## monolayer PbSnSSe in the SnS structure (Sn, S above, Pb, Se below), uniform ferroelectric switching at fixed lattice constants, s = path length over every atom
r2SCAN+rVV10 results
remark: not checked against measurements
ferroelectric displacement of the metal ions along armchair at s = 0.85 Å: -0.22 Å
ferroelectric displacement of the metal ions along armchair at s = 0.94 Å: -0.28 Å
ferroelectric displacement of the metal ions along armchair at s = 1.04 Å: -0.32 Å